crystal & symmetry & functional & SOC-included electronic gap at the HSE06 level [eV] & signed inversion gap at the HSE06 level (positive if normal, negative if inverted) [eV] \\
\hline
BaBiIn$_{2}$Sb & P-3m1, trigonal & HSE06 with spin-orbit coupling & 0.23 & -0.73 \\
HgNa$_{2}$Sn & Cmcm, orthorhombic & HSE06 with spin-orbit coupling & 0.00 & -0.45 \\
AgHg$_{3}$Li$_{5}$Sb$_{4}$ & P-43m, cubic & HSE06 with spin-orbit coupling & 0.00 & -0.66 \\